DFT results

monoclinic ordered Ge₀.₃₇₅Sn₀.₅Si₀.₁₂₅ in Cm, no. 8 by PET-MAD-S 1.6 (machine-learned potential) => energy of mixing from Ge3Si5 and Ge3Sn5 in the Cm structure 36.84 meV/atom